DFT results

Task: estimate the transition-state theory on r2SCAN+rVV10 result for H2 adsorbed on β-Si3N4(0001) with 6.0 OH and 6.0 NH per nm², carrying the product of O-H* + MoO2Br2 → O-MoO2Br* + HBr (supercell area 1.50 nm², p_gas = 10 Pa) (remark: not checked against measurements; the reference surface relaxed to a lower form; the slab has a lower form).
Answer: log10 of the equilibrium fractional coverage by the intact molecule, ignoring reactions (250 °C) -8.0

Task: estimate the transition-state theory on rev-vdW-DF2//r2SCAN+rVV10 result for HCOOH adsorbed on bare TiN(100) surface (supercell area 1.16 nm², p_gas = 10 Pa) (remark: not checked against measurements).
Answer: log10 of the equilibrium fractional coverage by the intact molecule, ignoring reactions (250 °C) -3.2

Task: estimate the transition-state theory on rev-vdW-DF2//r2SCAN+rVV10 result for WCl5 adsorbed on Cu2O(100) with a bridging OH density of 5.6 nm⁻², as a model of the native oxide on Cu (supercell area 1.43 nm², p_gas = 10 Pa) (remark: not checked against measurements; a lower, reacted state exists; an electron probably moves on adsorption; includes a rearrangement of the surface).
Answer: log10 of the equilibrium fractional coverage by the intact molecule, ignoring reactions (250 °C) -0.1

Task: estimate the transition-state theory on rev-vdW-DF2//r2SCAN+rVV10 result for tricarbonyl(trimethylenemethane)ruthenium adsorbed on a full inhibitor layer of 3-hexyne (bound by hexyne + H* → C6H11*; 2.7 per nm²), less one molecule per cell, on native oxide of molybdenum, modeled as amorphous MoO3 with 4.1 OH per nm² (supercell area 1.46 nm², p_gas = 10 Pa) (remark: not checked against measurements; one patch of a glass that a learned potential made; with estimated vibrations).
Answer: log10 of the equilibrium fractional coverage by the intact molecule, ignoring reactions (250 °C) -7.6

Task: estimate the transition-state theory on optB88-vdW//r2SCAN+rVV10 result for MoO2Br2 adsorbed on a full inhibitor layer of (dimethylamino)trimethylsilane (bound by SiMe3(NMe2) + H* → SiC3H9* + C2H7N; 2.8 per nm²) on OH-terminated amorphous SiO2 (4.1 OH nm⁻²) (supercell area 1.45 nm², p_gas = 10 Pa) (remark: not checked against measurements; one patch of a glass that a learned potential made; the slab has a lower form; with estimated vibrations).
Answer: log10 of the equilibrium fractional coverage by the intact molecule, ignoring reactions (400 °C) -9.6

Q: What does transition-state theory on optB88-vdW//r2SCAN+rVV10 give for HfCl4 adsorbed on a full inhibitor layer of ethanol (bound by EtOH + OH* → C2H5O* + H2O; 4.5 per nm²) on hydroxylated m-ZrO2(-111) with 4.5 bridging OH/nm² (supercell area 1.33 nm², p_gas = 10 Pa) (remark: not checked against measurements; with estimated vibrations)?
A: The log10 of the equilibrium fractional coverage by the intact molecule, ignoring reactions (250 °C) is -8.2.

Q: What does transition-state theory on r2SCAN+rVV10 give for MoO2Cl2 adsorbed on a full inhibitor layer of trimethoxy(propyl)silane (bound by Si(nPr)(OMe)3 + H* → SiC5H13O2* + CH4O; 2.5 per nm²) on amorphous HfO2 with 6.7 OH per nm² (1.19 nm² cell, gas at 10 Pa) (remark: not checked against measurements; one patch of a glass that a learned potential made; with estimated vibrations)?
A: The log10 of the equilibrium fractional coverage by the intact molecule, ignoring reactions (400 °C) is -10.4.

Task: estimate the transition-state theory on r2SCAN+rVV10 result for tetrakis(dimethylamido)hafnium adsorbed on a full inhibitor layer of 3-hexyne (bound by hexyne → C6H9* + ½ H2; 2.7 per nm²) on Cu (111), bare (supercell area 1.48 nm², p_gas = 10 Pa) (remark: not checked against measurements; with estimated vibrations).
Answer: log10 of the equilibrium fractional coverage by the intact molecule, ignoring reactions (250 °C) -9.5

Task: estimate the transition-state theory on r2SCAN+rVV10 result for methoxo(methyl)bis(methylcyclopentadienyl)hafnium adsorbed on a full inhibitor layer of aniline (bound by aniline → C6H6N* + ½ H2; 2.0 per nm²), less one molecule per cell, on W (110), bare (supercell area 1.48 nm², p_gas = 10 Pa) (remark: not checked against measurements; with estimated vibrations).
Answer: log10 of the equilibrium fractional coverage by the intact molecule, ignoring reactions (250 °C) 0.0

Q: What does transition-state theory on r2SCAN+rVV10 give for MoO2Cl2 adsorbed on Ir (111), bare (supercell area 1.02 nm², p_gas = 10 Pa) (remark: the adsorbed molecule has a nearly broken bond)?
A: The log10 of the equilibrium fractional coverage by the intact molecule, ignoring reactions (250 °C) is 0.0.

Q: What does transition-state theory on rev-vdW-DF2//r2SCAN+rVV10 give for bis(2,4-dimethylpentadienyl)ruthenium adsorbed on a full inhibitor layer of aniline (bound by aniline → C6H6N* + ½ H2; 1.9 per nm²) on Ru (0001), bare (supercell area 1.57 nm², p_gas = 10 Pa) (remark: not checked against measurements; with estimated vibrations)?
A: The log10 of the equilibrium fractional coverage by the intact molecule, ignoring reactions (250 °C) is -7.1.

Q: What does transition-state theory on r2SCAN+rVV10 give for bis(tert-butylimido)bis(dimethylamido)molybdenum adsorbed on a full inhibitor layer of bis(dimethylamino)dimethylsilane (bound by SiMe2(NMe2)2 → SiC6H17N2* + ½ H2; 2.0 per nm²) on Mo (110), bare (supercell area 1.54 nm², p_gas = 10 Pa) (remark: not checked against measurements; with estimated vibrations)?
A: The log10 of the equilibrium fractional coverage by the intact molecule, ignoring reactions (250 °C) is -9.3.

Q: What does transition-state theory on rev-vdW-DF2//r2SCAN+rVV10 give for 3-hexyne adsorbed on OH-terminated amorphous TiO2 (4.1 OH nm⁻²) (supercell area 1.46 nm², p_gas = 10 Pa) (remark: not checked against measurements; one patch of a glass that a learned potential made)?
A: The log10 of the equilibrium fractional coverage by the intact molecule, ignoring reactions (250 °C) is -5.6.

Q: What does transition-state theory on r2SCAN+rVV10 give for HfCl4 adsorbed on a full inhibitor layer of (dimethylamino)trimethylsilane (bound by SiMe3(NMe2) → SiC5H14N* + ½ H2; 1.8 per nm²) on Pt (111), bare (supercell area 1.67 nm², p_gas = 10 Pa) (remark: not checked against measurements; it binds more strongly between the inhibitors; rates may be too high at low temperature; with estimated vibrations)?
A: The log10 of the equilibrium fractional coverage by the intact molecule, ignoring reactions (250 °C) is -8.5.

Q: What does transition-state theory on rev-vdW-DF2//r2SCAN+rVV10 give for imidazole adsorbed on OH-terminated amorphous Al2O3 (7.2 OH nm⁻²) (supercell area 1.11 nm², p_gas = 10 Pa) (remark: not checked against measurements; one patch of a glass that a learned potential made; the slab has a lower form)?
A: The log10 of the equilibrium fractional coverage by the intact molecule, ignoring reactions (250 °C) is -0.3.

Q: What does transition-state theory on r2SCAN+rVV10 give for MoO2Cl2 adsorbed on a full inhibitor layer of trimethoxy(propyl)silane (bound by Si(nPr)(OMe)3 → SiC5H13O2* + CH3O*; 1.3 per nm²) on clean C54-TiSi2(001) (supercell area 1.57 nm², p_gas = 10 Pa) (remark: not checked against measurements; the slab has a lower form; with estimated vibrations)?
A: The log10 of the equilibrium fractional coverage by the intact molecule, ignoring reactions (400 °C) is 0.0.